CuGaOS (P2$_{1}$/c, no. 14), electrons in the conduction band by r2SCAN + SOC (remark: The undoped crystal's own electrons and holes change the coefficient by 10 μV/K or more up to 10¹⁸ per cm³ at 600 K and up to 10¹⁹ at 900 K, and the second set's often at heavier doping and lower temperature too. Those values hang on the gap, and on giving electrons and holes the same relaxation time. r2SCAN usually makes a gap too narrow. HSE06 gives these bands a gap of 1.33 eV) -> Seebeck coefficient (1e+18 cm⁻³ doping, 900 K) -181 μV K⁻¹, Seebeck coefficient (1e+19 cm⁻³ doping, 900 K) -194 μV K⁻¹, Seebeck coefficient (1e+20 cm⁻³ doping, 900 K) -96 μV K⁻¹
Mg$_{6}$PdO$_{8}$ (Fm$\bar{3}$m, no. 225), electrons in the conduction band by r2SCAN + SOC -> Seebeck coefficient (1e+18 cm⁻³ doping, 900 K) -711 μV K⁻¹, Seebeck coefficient (1e+19 cm⁻³ doping, 900 K) -513 μV K⁻¹, Seebeck coefficient (1e+20 cm⁻³ doping, 900 K) -316 μV K⁻¹, Seebeck coefficient (1e+21 cm⁻³ doping, 900 K) -135 μV K⁻¹
tungsten digermanide (I4/mmm, no. 139), p-type conduction by HSE06 + SOC -> Seebeck coefficient (1e+18 cm⁻³ doping, 900 K) -19 μV K⁻¹, Seebeck coefficient (1e+19 cm⁻³ doping, 900 K) -18 μV K⁻¹, Seebeck coefficient (1e+20 cm⁻³ doping, 900 K) -15 μV K⁻¹, Seebeck coefficient (1e+21 cm⁻³ doping, 900 K) 14 μV K⁻¹
CaHfGeO$_{5}$ (C2/c, no. 15), p-type conduction by r2SCAN + SOC -> Seebeck coefficient (1e+18 cm⁻³ doping, 900 K) 803 μV K⁻¹, Seebeck coefficient (1e+19 cm⁻³ doping, 900 K) 605 μV K⁻¹, Seebeck coefficient (1e+20 cm⁻³ doping, 900 K) 407 μV K⁻¹, Seebeck coefficient (1e+21 cm⁻³ doping, 900 K) 210 μV K⁻¹